First-principles data

- Mo3CrC3 (Pmn21): r²SCAN formation energy per atom 0.0 eV atom⁻¹
- Zn$_3$AlCrN$_4$ (R3m, rhombohedral): r²SCAN formation energy per atom -0.4 eV atom⁻¹
- Ga$_2$HfO$_5$ (Cc, monoclinic): r²SCAN formation energy per atom -2.7 eV atom⁻¹
- Au$_2$Sn (C2/m, monoclinic), no spin: r²SCAN formation energy per atom -0.1 eV atom⁻¹
- MnPd$_3$Au$_5$ (Imm2, orthorhombic): r²SCAN formation energy per atom -0.2 eV atom⁻¹
- Zn3MnVN4 (Cm): r²SCAN formation energy per atom -0.5 eV atom⁻¹
- BiSnCl$_5$ (P$\bar{1}$, triclinic): r²SCAN formation energy per atom -1.2 eV atom⁻¹
- Sr2CrF6 (P4/mbm): r2SCAN+U formation energy per atom -3.6 eV atom⁻¹
- Co$_4$NiIr$_5$ (P2/m, monoclinic): r²SCAN formation energy per atom 0.0 eV atom⁻¹
- VBe$_3$ (Pm$\bar{3}$m, cubic): r²SCAN formation energy per atom -0.1 eV atom⁻¹
- Ga3Se4 (P-3m1): r2SCAN+rVV10 formation energy per atom -0.6 eV atom⁻¹
- Al$_2$Mo$_4$O$_9$ (P$\bar{3}$c1, trigonal): r2SCAN+U formation energy per atom -2.4 eV atom⁻¹